Task: estimate the HSE06 on r2SCAN geometries result for an O atom (bonded to 1 In and 3 Zn; to 2 In and 3 Zn without the defect; 3.66 Å from the defect) at an O vacancy (charge +2; the missing O was bonded to 1 In, 1 Ga and 1 Zn; nearest metals Ga at 2.0 Å, Zn at 2.1 Å, In at 2.3 Å, Ga at 2.6 Å and Ga at 3.3 Å) in reduced-density amorphous InGaZnO4 (ρ = 5.53 g cm⁻³) (remark: such values missed their lab check; a learned potential made the glass; includes a lasting rearrangement of the glass).
Answer: quadrupole coupling C_Q of ¹⁷O -4.05 MHz